Simulation summary

Pt₃RhCoLa in Imma, No. 74
functional: r2SCAN+rVV10
remark: not the ground state; doubtful: it includes the strain energy of another functional's geometry
LaRh₂Pt₃–LaCo₂Pt₃ mixing energy (Cmmm endmembers as reference): 23.00 meV/atom